Computed values

* rhombohedral FeAlO$_3$ (R$\bar{3}$): r2SCAN+U K$_0$ 233 GPa
* LuSb3O9 (P21/m): HSE06 calculated direct band gap 3.37 eV
* monoclinic Ba$_{11}$Sb$_4$Te$_5$ (Cc): r2SCAN+rVV10 E$_f$ -1.69 eV per atom
* tetragonal BeAlGeN$_3$ (P$\bar{4}$2$_1$m): HSEsol calculated direct band gap 3.99 eV, calculated band gap with SOC 3.97 eV, calculated density 4.41 g cm⁻³, formation energy ΔE$_{cp}$ relative to the most competing phases 55 meV/atom
* cubic LiCaCuAl (F$\bar{4}$3m): PBEsol elastic shear modulus 10 GPa, modulus of elasticity in tension 29 GPa
* triclinic Tm$_2$ZrNi$_2$ (P$\bar{1}$): BEEF-vdW (remark: 4f moments left out) magnetization M 0.00 μB per atom
* triclinic CaCd$_{11}$Zn$_{11}$BeO$_{24}$ (P1): B3LYP calculated density 5.78 g cm⁻³, formation energy ΔE$_{cp}$ relative to the most competing phases 59 meV/atom
* monoclinic Ni$_6$CdZnB$_4$ (Cm): r2SCAN volume per atom 9.7 Å³/atom
* (0001)-oriented rhombohedral Y$_3$Pd$_2$ surface (R$\bar{3}$): r2SCAN vacuum work function 3.16 eV
* monoclinic Cs$_3$Ti$_8$O$_{16}$ (C2/m): r2SCAN volume per atom 15.0 Å³/atom
* Ni2ZrSi (P63/mmc): r2SCAN K$_0$ 187 GPa
* cubic RuP (ruthenium monophosphide) (P2$_1$3): r2SCAN calculated density 7.58 g cm⁻³, formation energy ΔE$_{cp}$ relative to the most competing phases 124 meV/atom, cohesion energy 5.35 eV per atom, Fermi-level density of states 0.29 per eV per atom [measured: RuP (Pnma): density = 8.194 g/cm³ (x-ray)]